DFT results

According to HSE06-D3(BJ)//r2SCAN+rVV10, the etch step (*Ge)2(*GeH)Ge(SH) + H2O(g) → (*Ge)2Ge(OH)(SH) + *GeH2 (H2O breaking the Ge-Ge dimer bond) on Ge(100)-(2×1), with one SH and one H on each dimer, and every SH on the same side of the row (at a site where one Ge atom starts bonded to S at 2.26, Ge at 2.45, Ge at 2.46, Ge at 2.50 Å, 1.28 nm² cell) (remark: r2SCAN+rVV10 missed its lab check on barriers) has an activation energy Ea, referenced to the adsorbed state of 1.33 eV, a transition-state energy relative to the separated reactants of 0.95 eV and an Ea,rev of 0.89 eV. At the HSE06-D3(BJ)//r2SCAN+rVV10 with a ωB97M-V cluster correction level, the etch step (*O)3SiF + PF5(g) → (*O)2SiF2 + *OPF4 (PF5 breaking the Si-O back bond) on amorphous SiO2 with 4.1 OH per nm² (at the Si that starts bonded to F at 1.58, O at 1.60, O at 1.61 and O at 1.63 Å, whose 1.60 Å bond breaks, 1.45 nm² cell) (remark: r2SCAN+rVV10 missed its lab check on barriers; one patch of a glass that a learned potential made; one site of one small amorphous model; the reference surface relaxed to a lower form; the surface is metastable, as it has a lower form) shows a forward barrier from the adsorbed state of 1.29 eV, a transition-state energy relative to the separated reactants of 0.84 eV, an activation energy of the reverse reaction of 0.74 eV and an overall energy barrier (largest rise from any state to a later one) of 1.29 eV.